Computed values

Q: What does DFT (r2SCAN) give for an O atom (bonded to 2 In and 1 Ga at 1.83 to 2.12 Å) in a-InGaZnO4 (cooling rate 3 K/ps) (defect-free quenched configuration #2) (remark: such values missed their lab check; a learned potential made the glass)?
A: The nuclear quadrupole coupling constant C_Q of ¹⁷O is 5.61 MHz and the asymmetry parameter η of the electric field gradient tensor is 0.53.